Formula & Symmetry & System & Theory & Remark & Result \\
\hline
InTe & Fm-3m & +2.4% biaxial strain in the (111) plane & LDA & - & density of electronic states g(E) within roughly 0.2 eV on either side of the Fermi level 0.452 states/eV per atom; mean Fermi speed 10.14 10⁵ m/s; average in-plane stress (σxx + σyy)/2 (tensile > 0) 1.505 GPa \\
ordered Sn0.5Ge0.25Si0.25 & Pmm2, No. 25 & +1.5% biaxial strain in the (001) plane, other dimensions held & LDA & - & density of electronic states g(E) within roughly 0.2 eV on either side of the Fermi level 0.045 states/eV per atom; strain energy per atom 5.000 meV per atom; average in-plane stress (σxx + σyy)/2 (tensile > 0) 1.939 GPa \\
Rh3Ti2Y & P4/mmm, No. 123 & - & PBEsol & doubtful & density of electronic states g(E) within roughly 0.2 eV on either side of the Fermi level 0.747 states/eV per atom \\
Ga2YGe2 & P-3m1, No. 164 & - & PBEsol & - & density of electronic states g(E) within roughly 0.2 eV on either side of the Fermi level 0.270 states/eV per atom; polarization-averaged intraband plasma energy 4.995 eV; intraband plasma frequency ωp (E ∥ ab) 5.611 eV; c-axis unscreened plasma energy 3.445 eV; directionally averaged resistivity–mean free path product 18.46 10⁻¹⁶ Ω m²; in-plane ρλ product 14.86 10⁻¹⁶ Ω m² \\